Computed values

* CaMn₂Ge₂ [I4/mmm], neutral Mn vacancy (V_Mn), manganese-rich environment: r²SCAN formation energy before geometry optimization 1.52 eV, change in net magnetic moment 3.9 μ_B
* petedunnite (CaZnSi2O6) [C2/c], neutral Si vacancy, Si-rich: r²SCAN formation energy before geometry optimization 15.41 eV, change in net magnetic moment 2 μ_B
* magnetoplumbite-type SrAl₁₂O₁₉, neutral Al vacancy (V_Al), 12k position, fractional coordinates 0.17, 0.34, 0.11, Al-rich chemical potentials: r²SCAN formation energy before geometry optimization 13.45 eV
* ScB₄ [P4/mbm], neutral Sc vacancy (V_Sc), scandium-rich environment: r²SCAN formation energy before geometry optimization 4.17 eV, change in net magnetic moment 0.0 μ_B
* La₃Pt₂Zn₂Ge₄ [Immm], neutral Pt vacancy (V_Pt), platinum-rich environment: r²SCAN formation energy before geometry optimization 2.33 eV, change in net magnetic moment 0.0 μ_B
* ordered SrHf₀.₇₅Zr₀.₂₅O₃ [P1̄], neutral O vacancy (V_O), 2i site at (0.43, 0.48, 0.75), O-rich conditions: r²SCAN formation energy before geometry optimization 7.17 eV, change in net magnetic moment 0.0 μ_B
* LaRu₂Ge₂ [I4/mmm], neutral Ge vacancy (V_Ge), germanium-rich environment: r²SCAN formation energy before geometry optimization 4.63 eV, change in net magnetic moment 0.0 μ_B
* Pb₁₅TiO₁₇ [Pmm2], neutral Pb vacancy (V_Pb), Wyck. 2h, x/a = 0.5, y/b = 0.44, z/c = 0.5, Pb-rich chemical potentials: r2SCAN+rVV10 formation energy before geometry optimization 5.71 eV, change in net magnetic moment 0.0 μ_B